According to r2SCAN+rVV10, ZnIn2SnO6(111) surface [Ibca] has a surface energy γ of 1.17 J m⁻².
According to DFT (r2SCAN), wolframite-type MnMoO4 [P2/c] has a shear modulus μ of 49 GPa and a Young's modulus of 131 GPa.
According to HSE06, as a correction to r2SCAN+rVV10, RbAu(SeO4)2(001) surface [C2/m] (against: CdTe) has an E_vac − E_VBM (HSE06) of 7.21 eV and a HSE06 electron affinity of 4.09 eV.
According to DFT (r2SCAN), MgTiF6 [R-3] has an E_f of -3.77 eV per atom.
At the r2SCANh level, Sr7PbNb16O32 [Cm] shows an E_f of -2.83 eV per atom.
At the DFT (r2SCAN) level, Ra2HoBiO6 [Fm-3m] shows a crystallographic density Dx of 9.42 g/cm^3 and a decomposition energy (negative if stable) of -122 meV/atom.
According to r2SCAN+rVV10, Hf3SiO8 [C2] (spin polarization neglected) has an atomic volume of 10.5 Å³ per atom.
At the the study of adsorption in HSE06+D4 (starting from r2SCAN's structures) level, TaAl2(013) surface [Pnma] shows an E_ads(H) from HSE06+D4 of -0.89 eV.
According to DFT (r2SCAN), the (150) surface of Hf3Zr6N [Cmc21] has a surface energy γ of 1.87 J m⁻².
According to r2SCAN+U, the (110) surface of CaNiSi2O6 [C2/c] has a surface energy γ of 1.07 J m⁻².
At the r2SCAN+rVV10 level, PbSb2O6-type CaSb2O6 [P-31m] shows a magnetization M of 0.00 μB per atom.
According to DD-RSH-CAM with spin-orbit coupling, Ag3AuO2 [R-3m] has a calculated bandgap energy of 2.02 eV.